Formula; Method; Remark; Thermodynamic threshold energy at 0 K [eV]
dissociative ionization of gas-phase SiHClI2 by electron impact to give SiHClI⁺ + I + 2e⁻; PBE0-D3(BJ)//ωB97X-D3(BJ); not checked against measurements; 10.67